First-principles data

With r²SCAN on HSE06 geometries, we obtain for an yttrium–vacancy defect pair (Y_{Zr}–V_{O}) in HfZrO4 (Pc) (polar orthorhombic phase, Hf and Zr in alternate (001) planes, charge +2, spin 1/2, on the O site with 1 Hf and 2 Zr at a mean 2.11 Å, about C1 symmetry, nucleus: Zr with 7 O at 2.02 to 2.27 Å, 3.07 Å from the atom with the most spin) (remark: the isotropic part lacks core polarization; in a test radical the isotropic part was over 25% off the all-electron value) a b(⁹¹Zr) (axial hf coupling, A∥ = a + 2b) of -0.37 MHz.
With PBEsol on HSE06 geometries, we obtain for a silicon–strontium defect pair (Si_{Zr}–Sr_{Zr}) in baddeleyite (ZrO2) (charge -1, spin 1/2, about C1 symmetry, nucleus: Zr with 7 O at 2.08 to 2.27 Å, 2.27 Å from the atom with the most spin) (remark: this charge is never the stable one; the isotropic part lacks core polarization) a b(⁹¹Zr) (axial hf coupling, A∥ = a + 2b) of -0.21 MHz.